First-principles data

RhCu11 (C2/m, No. 12); r2SCAN; C46: 23.3 GPa
La2Pt6Sn (C2/m, No. 12); r2SCAN; C11: 215 GPa; C12: 111 GPa; C13: 114 GPa; C22: 228 GPa; C23: 122 GPa; C33: 205 GPa
SrPtSb2 (Cmcm, No. 63); r2SCAN+rVV10; C11: 92.1 GPa; C12: 53.5 GPa; C13: 46.7 GPa; C22: 121 GPa; C23: 60.6 GPa; C33: 113 GPa
Ta2Ga3 (C2/m, No. 12); r2SCAN; C44: 110 GPa; C55: 73.6 GPa; C66: 93.4 GPa; C15: 14.6 GPa; C25: -14.6 GPa; C35: -3.4 GPa
Ba2As2O7 (P-1); r2SCAN; C24: 0.5 GPa; C25: 6.2 GPa; C26: 0.4 GPa; C34: 17.4 GPa; C35: 4.7 GPa; C36: -2.1 GPa
Zn2InSb2 (P-3m1, No. 164); r2SCAN+rVV10 (remark: elastically unstable); C11: 77.3 GPa; C12: 49.4 GPa; C13: 32.8 GPa; C33: 76.3 GPa; C44: 0.2 GPa; C14: -6.7 GPa
HfTa2 (P63/mmc, No. 194); r2SCAN; C11: 207 GPa; C12: 150 GPa; C13: 129 GPa; C33: 236 GPa; C44: 25.5 GPa
CoTeSe (P3m1); r2SCAN+rVV10; C11: 138 GPa; C12: 58.8 GPa; C13: 36.0 GPa; C33: 54.8 GPa; C44: 17.1 GPa; C14: -9.0 GPa
ordered Hg0.2Cd0.8O (I4/m, No. 87); r2SCAN; C11: 197 GPa; C12: 116 GPa; C13: 119 GPa; C33: 210 GPa; C44: 45.9 GPa; C66: 42.6 GPa
Co5Ir2 (C2/m); r2SCAN; C44: 153 GPa; C55: 93.8 GPa; C66: 141 GPa; C15: -39.7 GPa; C25: -4.2 GPa; C35: 38.1 GPa
Ba2SrGe6 (Immm, No. 71); r2SCAN; C11: 54.7 GPa; C12: 27.0 GPa; C13: 11.3 GPa; C22: 97.6 GPa; C23: 28.7 GPa; C33: 61.6 GPa
Sc2Ni2Rh4B (I4/mmm, No. 139); r2SCAN; C11: 338 GPa; C12: 114 GPa; C13: 150 GPa; C33: 278 GPa; C44: 87.7 GPa; C66: 75.9 GPa
YAgZn2 (Cmcm, No. 63); r2SCAN; C11: 146 GPa; C12: 42.4 GPa; C13: 68.4 GPa; C22: 127 GPa; C23: 77.5 GPa; C33: 101 GPa
BaAg6In4 (P-6, No. 174); r2SCAN; C11: 83.6 GPa; C12: 62.9 GPa; C13: 44.1 GPa; C33: 103 GPa; C44: 24.2 GPa
V3Cu2 (I4/mmm, No. 139); r2SCAN; C11: 216 GPa; C12: 146 GPa; C13: 101 GPa; C33: 252 GPa; C44: 75.0 GPa; C66: 106 GPa
SrPd2Sn (R-3m, No. 166); r2SCAN; C11: 141 GPa; C12: 66.3 GPa; C13: 26.7 GPa; C33: 73.8 GPa; C44: 15.6 GPa; C14: -1.1 GPa
ordered Sr0.75Ca0.25 (Pmmm, No. 47); r2SCAN; C11: 25.0 GPa; C12: 12.1 GPa; C13: 2.9 GPa; C22: 15.4 GPa; C23: 11.2 GPa; C33: 23.6 GPa
Cs2AgCl7 (I4/mmm, No. 139); r2SCAN+rVV10; C11: 28.9 GPa; C12: 23.5 GPa; C13: 4.4 GPa; C33: 46.8 GPa; C44: 5.4 GPa; C66: 16.5 GPa
SrAgW2O8 (P-1, No. 2); r2SCAN; C24: -22.3 GPa; C25: -18.5 GPa; C26: -7.6 GPa; C34: -7.9 GPa; C35: 13.6 GPa; C36: -10.6 GPa
Y4Ru3Rh (P4/mmm); r2SCAN; C11: 182 GPa; C12: 102 GPa; C13: 72.0 GPa; C33: 213 GPa; C44: 40.5 GPa; C66: 70.4 GPa
SrCu3S3 (R-3); r2SCAN; C11: 116 GPa; C12: 55.4 GPa; C13: 40.4 GPa; C33: 107 GPa; C44: 25.1 GPa; C14: 0.5 GPa
Cu(SCN)2 (P-1, No. 2); r2SCAN+rVV10; C44: 4.4 GPa; C55: 8.5 GPa; C66: 14.6 GPa; C14: -1.0 GPa; C15: -0.8 GPa; C16: 4.1 GPa
La4CuIn12 (Im-3m, No. 229); r2SCAN; C11: 98.2 GPa; C12: 39.3 GPa; C44: 33.0 GPa
Ti8In4CN3 (P-3m1, No. 164); r2SCAN; C11: 261 GPa; C12: 61.7 GPa; C13: 98.9 GPa; C33: 261 GPa; C44: 101 GPa; C14: 1.2 GPa